Simulation summary

formula  space group  system  functional  result
nickel silicide (Ni2Si)  Pmmn, #59  (010) facet, slab thickness = 7.5 Å  r2SCAN  surface energy σ 2.09 J/m²
Ru-Ir-Co compound RuIrCo  I4mm, #107  neutral vacant Co site (Va(Co)), 27-atom simulation cell  PBEsol+DMFT  long-time d-shell moment in the paramagnet (maximum over sites) 0.510 μ_B; highest instantaneous on-site magnetic moment of the d electrons 1.592 μ_B
HfZrTiPtS8  P2/m  -  rev-vdW-DF2  median energy of optical transitions 2.556 eV
CeU3B3C5  Pmm2  -  r2SCAN  V/N 11.9 Å³ per atom